Calculated properties

## Mn migration along the Σ9 (114)[1-10] symmetrical tilt grain boundary in fcc Cu
GGA-PBEsol results
remark: the same calculation in r2SCAN missed its lab check; may depend on the cell's width
E_m(Mn_i) along [1-10], interstitial or interstitialcy: 0.48 eV
E_m(Mn_i) along [22-1], interstitial or interstitialcy: 0.88 eV

## reaction Ni(CH2CHCH)(Cp)* → Ni(Cp)* + CH2CHCH* on Al-terminated NiAl(100)
r2SCAN+rVV10//rev-vdW-DF2 results
remark: the same calculation in rev-vdW-DF2 missed its lab check; an earlier saddle may be higher
reaction barrier measured from the adsorbed reactant: 0.24 eV

## theta-alumina, N_O–Si_Al center, charge +1, spin 1/2, on the Al site with 4 O at a mean 1.77 Å and the O site with 3 Al at a mean 1.79 Å, about C1 symmetry, nucleus: Si with 3 O at 1.64 to 1.67 Å and 1 N at 1.72 Å, part of the defect, 1.72 Å from the atom with the most spin
DD-PBE0 on HSE06 geometries results
Voronoi spin population of the atom: 0.006 electrons

## cyclo-CCH(O)CH2CH2CHCHCH2CH2 adsorbed on Rh(100)
optB88-vdW//rev-vdW-DF2 results
remark: the same calculation in rev-vdW-DF2 missed its lab check
formation energy E_f with respect to gaseous H2O, CH4 and H2: 6.27 eV

## SiH2Cl2* → SiHCl2* + H* over Si-terminated NiSi2(111) in the presence of 5.2 CH2CHCH2 per nm², A = 1.15 nm²
optB88-vdW//rev-vdW-DF2 results
remark: the same calculation in rev-vdW-DF2 missed its lab check on clean surfaces' barriers; the surface itself rearranges; the layer has a lower arrangement that the search missed; the barrier may be too high, as the path starts above the reactants' lowest state; the layer rearranges into a higher form than its reference, and a lower one may exist; the search may have missed a lower arrangement of the layer
reaction barrier measured from the adsorbed reactant: 1.96 eV
activation energy of the reverse reaction from the separately adsorbed products: 1.94 eV

## step CHCHCHCHC* → CHCHC* + C2H2* on the (131) surface of C54-TiSi2 (a < b < c) with Si/Ti termination
RPBE//rev-vdW-DF2 results
remark: not checked against measurements
reaction energy at infinite separation of the adsorbed species: -0.13 eV

## clean monoclinic ZrO2(-111) surface, surface Zr atom (bonded to 5 O, and to O of the adsorbate; 1.1 Å below the adsorbate-free surface's top heavy atom) beside intact adsorbed CF3COOH, surface coverage 0.75 nm⁻²
r2SCAN ΔSCF on r2SCAN+rVV10 geometries results
remark: its lab check passed, but had no case like this; its calibration, in a metal, may not carry over; at best metastable, as a reacted form is lower; a bond of the surface opens; less sure for a transition metal in a compound
E_B(Zr 3d5/2) (adsorbate-free surface E_vac = 0, calibrated to one experimental line): 186.67 eV

## MgZn3Se4 (P-43m), interstitial Fe, an ordered alloy
r2SCAN with HSE06 band edges results
remark: a lower state may be missing; a further charge may be stable
lowest charge state that is stable: 0.00 e